Simulation summary

compound	space group	system	method	remark	result	experiment
Na6PBi	R-3m	+3.6% biaxial strain in the (0001) plane	PBE+D3(BJ)	-	volume 24.9 Å³/atom	-
SnO	Pmn21	-	rVV10	-	hole mass (harmonic mean over directions) 0.932 m_e	-
K3SbFe2O6	C2/m, monoclinic	-	PBE+U	-	lattice constant a 5.623 Å; lattice constant b 9.843 Å; lattice constant c 6.330 Å; β of the conventional cell 106.8 °	-
RuSbAs	Pmn2_1, orthorhombic	biaxially strained by -1% in the (010) plane	PET-OMat-S (machine-learned potential)	-	energy relative to the unstrained cell 3.354 meV/atom; mean in-plane stress, positive in tension -2.765 GPa	-
Al4TeSe2S	P3m1, trigonal	-	PBE+D3(BJ)	without LO-TO splitting	highest zone-center phonon frequency 461 cm-1	-
Al2O3	R-3	-	PBEsol	-	density 3.751 g/cm³; mean distance to the nearest neighbour 1.855 Å; lattice constant a 4.820 Å; lattice constant c 13.46 Å; shortest distance from Al to another atom 1.839 Å	Al2O3 (phase not stated): density = 3.97 g/cm³ (fibre)
Al2YLaO6	R32, rhombohedral	+1.2% axial strain in the [11-20] direction	vdW-DF-cx	doubtful: the cells may differ in a second way, such as a distortion that only some of them made, so their differences needn't come from the stated change	hole mass (harmonic mean over directions) 1.056 m_e	-
antifluorite Mg2Ge	-	-	HSE06	-	calculated band gap 0.53 eV	band gap = 0.57 eV (CaF2 type, indirect, optical)